- scandium monogermanide [Cmcm, #63]: r²SCAN second-order elastic constant C44 79.7 GPa, second-order elastic constant C55 81.3 GPa, second-order elastic constant C66 62.4 GPa
- Sn2Cd2Sb3P [C2, #5]: r²SCAN+rVV10 second-order elastic constant C44 28.4 GPa, second-order elastic constant C55 19.4 GPa, second-order elastic constant C66 30.8 GPa, second-order elastic constant C15 -7.4 GPa, second-order elastic constant C25 0.9 GPa, second-order elastic constant C35 7.6 GPa
- Sn2BaO3 [C2/c, #15]: r²SCAN second-order elastic constant C11 77.3 GPa, second-order elastic constant C12 27.8 GPa, second-order elastic constant C13 20.2 GPa, second-order elastic constant C22 72.8 GPa, second-order elastic constant C23 39.7 GPa, second-order elastic constant C33 75.6 GPa
- ZnAgSrSi2 [I-4m2, #119]: r²SCAN second-order elastic constant C11 139 GPa, second-order elastic constant C12 35.1 GPa, second-order elastic constant C13 45.8 GPa, second-order elastic constant C33 151 GPa, second-order elastic constant C44 60.9 GPa, second-order elastic constant C66 39.1 GPa
- PdLa2O5 [I4/m, #87]: r²SCAN second-order elastic constant C11 243 GPa, second-order elastic constant C12 103 GPa, second-order elastic constant C13 79.9 GPa, second-order elastic constant C33 168 GPa, second-order elastic constant C44 42.3 GPa, second-order elastic constant C66 61.0 GPa
- PdMn2N [R-3m, #166]: r²SCAN second-order elastic constant C11 231 GPa, second-order elastic constant C12 73.7 GPa, second-order elastic constant C13 96.9 GPa, second-order elastic constant C33 283 GPa, second-order elastic constant C44 68.3 GPa, second-order elastic constant C14 23.2 GPa
- HoCd [Pm-3m]: r²SCAN second-order elastic constant C11 85.6 GPa, second-order elastic constant C12 53.8 GPa, second-order elastic constant C44 47.9 GPa
- Y5Sc4Ga4 [I4/m]: r²SCAN second-order elastic constant C16 16.1 GPa